Simulation summary

LiInPaSe3 (space group P21/m) | r2SCAN+rVV10 | net magnetic moment μ 0.0 μB/atom
Y5Co5Al (space group Cmcm) | r2SCAN | net magnetic moment μ 0.0 μB/atom